{"formula": "SrRhNi", "sg": "Imma", "xc": "hybrid DFT (HSE06)", "remark": "without LO-TO splitting", "highest zone-center phonon frequency [cm-1]": 202}
{"formula": "Ba3Lu2O6", "sg": "I4/mmm", "xc": "PET-MAD-S 1.6 (machine-learned potential)", "remark": "without LO-TO splitting", "highest zone-center phonon frequency [cm-1]": 578}
{"formula": "SnCd3SSe3", "sg": "R3m", "xc": "DFT (r2SCAN)", "remark": "without LO-TO splitting", "highest zone-center phonon frequency [cm-1]": 222}
{"formula": "AgHg2BSe2S2", "sg": "Pmn21", "xc": "SevenNet-l3i5 (machine-learned potential)", "remark": "without LO-TO splitting", "highest zone-center phonon frequency [cm-1]": 610}
{"formula": "GaS", "sg": "Pnnm", "case": "+1% uniaxial deformation along [100]", "xc": "DFT (PBEsol)", "remark": "without LO-TO splitting", "highest zone-center phonon frequency [cm-1]": 389, "experimental value": "unstrained GaS (β, P63/mmc): highest zone-centre phonon 357.6 cm⁻¹ (298 K, A1g mode, Raman)"}
{"formula": "KHBr2", "sg": "R-3m", "case": "-3.6% [1-100] uniaxial strain, lateral dimensions fixed", "xc": "vdW-DF-cx", "remark": "without LO-TO splitting", "highest zone-center phonon frequency [cm-1]": 1114}
{"formula": "Zn4SiGeO8", "sg": "F-43m", "xc": "DFT (r2SCAN)", "remark": "without LO-TO splitting", "highest zone-center phonon frequency [cm-1]": 797}
{"formula": "CMn2", "sg": "P-3m1", "case": "same cell size and shape as CV2", "xc": "DFT (PBEsol)", "remark": "without LO-TO splitting", "highest zone-center phonon frequency [cm-1]": 565}
{"formula": "Nb2IrPt5", "sg": "I4/mmm", "case": "-1% uniaxial deformation along [100]", "xc": "DFT (PBEsol)", "remark": "without LO-TO splitting", "highest zone-center phonon frequency [cm-1]": 179}
{"formula": "V4NbB4", "sg": "I4/m", "case": "on the lattice of V4NbC4", "xc": "DFT (r2SCAN)", "remark": "without LO-TO splitting", "highest zone-center phonon frequency [cm-1]": 743}
{"formula": "Hf3MoSi2", "sg": "Cmmm", "xc": "DFT (PBEsol)", "remark": "without LO-TO splitting", "highest zone-center phonon frequency [cm-1]": 335}
{"formula": "Au4In7Sn", "sg": "P-43m", "xc": "DFT (r2SCAN)", "remark": "without LO-TO splitting", "highest zone-center phonon frequency [cm-1]": 146}
{"formula": "WReS3Se", "sg": "P3m1", "xc": "r2SCAN+D3(BJ)", "remark": "without LO-TO splitting", "highest zone-center phonon frequency [cm-1]": 436}
{"formula": "NiAg5", "sg": "Cmmm", "case": "+0.75% biaxial strain in the (001) plane", "xc": "EAM (force field)", "remark": "without LO-TO splitting", "highest zone-center phonon frequency [cm-1]": 186}
{"formula": "GeH3Cl", "sg": "Cmc21", "case": "at 6 gigapascals", "xc": "rVV10", "remark": "without LO-TO splitting", "highest zone-center phonon frequency [cm-1]": 2228}
{"formula": "BaCa2LaNi", "sg": "P4/mmm", "xc": "MACE-MPA-0 (machine-learned potential)", "remark": "without LO-TO splitting", "highest zone-center phonon frequency [cm-1]": 184}